In5P2As2Sb in Cm, #8 was studied in GGA-PBEsol, where its bulk modulus equals 56 GPa.
Ba3SiS3O2 in Cmm2 was studied in SevenNet-0+D3(BJ) (machine-learned potential), where its bulk modulus equals 49 GPa.
GaAlGe2Se2 in P2/m, #10 was studied in rVV10, where its bulk modulus equals 36 GPa.
AlGa3N2P2 in R3m, #160 was studied in PET-OMat-S (machine-learned potential), where its bulk modulus equals 99 GPa.
Within SevenNet-l3i5 (machine-learned potential), HgCu2GeSe2Te2 in Fmm2, #42 is found to have a bulk modulus of 50 GPa.
In2ZnPd3 in P4/mmm, #123 was studied in GGA-PBEsol, where its bulk modulus equals 147 GPa.
Pd6MnHf in P6_3/mmc, #194 was studied in GGA-PBEsol, where its bulk modulus equals 189 GPa.
NbW4Mo in P3m1 was studied in GGA-PBEsol, where its bulk modulus equals 292 GPa.
Pd4WV in P4/mmm, #123 was studied in PET-OMAD-S (machine-learned potential), where its bulk modulus equals 210 GPa.
RbK3Na2Li2Te4 in Fmm2 was studied in PET-OMat-S (machine-learned potential), where its bulk modulus equals 17 GPa.
ordered Hf0.75Ti0.25S2 in R-3m, #166 was studied in GGA-PBEsol, where its bulk modulus equals 47 GPa.
Ga2CuRu in P4/mmm, #123 was studied in GGA-PBEsol, where its bulk modulus equals 169 GPa.